1. litharge (PbO), +1% uniaxial strain parallel to [100]: r2SCAN+rVV10 total energy per atom referenced to zero strain 0.009 meV atom⁻¹, uniaxial stress (tension positive) 0.014 GPa
2. MnFe3 [R-3m], -1.2% uniaxial strain along [0001]: PET-OMat-S (machine-learned potential) total energy per atom referenced to zero strain 1.302 meV atom⁻¹, uniaxial stress (tension positive) -3.249 GPa
3. tetragonal Al3 Cu2 Pd1 [P4/mmm, #123], -0.8% (001) biaxial strain: r²SCAN (remark: doubtful) total energy per atom referenced to zero strain 0.667 meV atom⁻¹
4. trippkeite (CuAs2O4), +1.5% (110) biaxial strain, out-of-plane dimension fixed: PET-OMat-S+D3(BJ) (machine-learned potential) total energy per atom referenced to zero strain 2.158 meV atom⁻¹, mean in-plane stress σ∥ (positive = tensile) 1.466 GPa